crystal & space group & case & functional & result \\
\hline
MgV₂Br₆ & #12 & same cell size and shape as MgV₂Cl₆ & r2SCAN+D3(BJ) & maximum local spin moment 2.641 μB \\
MnIrTe & #216 & - & LDA & density of states N(E) averaged over approximately EF ± 0.2 eV 0.435 states/eV per atom; average Fermi velocity 4.609 10⁵ m/s; spin polarization ratio near the Fermi energy 93.62 %; maximum local spin moment 3.533 μB \\